Computed values

SrMg3Rh (P21/m); r2SCAN meta-GGA; mean Bader charge (Sr) 1.25 e; mean Bader charge (Mg) 0.68 e; mean Bader charge (Rh) -3.30 e
NdOs2Si2 (I4/mmm); r2SCAN meta-GGA; mean Bader charge (Nd) 1.65 e; mean Bader charge (Os) -1.46 e; mean Bader charge (Si) 0.63 e